Calculated properties

With r²SCAN+rVV10, we obtain for HfCl4 adsorbed on a full inhibitor layer of aniline (bound by aniline → C6H6N* + H*; 1.7 per nm²), less one molecule per cell, on clean a-HfO2 surface (1.19 nm² surface unit cell) (remark: one patch of a glass that a learned potential made; the reference layer relaxed to a lower form) a d_min(Cl_molecule–Hf_surface) of 2.65 angstrom, a shortest Hf–N distance between the molecule and an inhibitor (Hf in the molecule, N in the inhibitor) of 2.32 angstrom, a d_min(Hf_molecule–O_surface) of 2.04 angstrom, an elevation of the precursor's Hf above the highest non-hydrogen atom of the undisturbed layer of -0.4 angstrom and a net charge of the adsorbed molecule by Bader charge analysis of -0.12 e.

With optB88-vdW//r²SCAN+rVV10, we obtain for the reaction Y(MeCp)3 → C18H20Y* + H* (by C-H scission, with the H going to the surface's N; Y(MeCp)3 = tris(methylcyclopentadienyl)yttrium) on clean TiN(100) surface (1.16 nm² surface unit cell) (remark: not checked against measurements) a reaction energy from the separated reactants to the adsorbed products of -0.26 eV.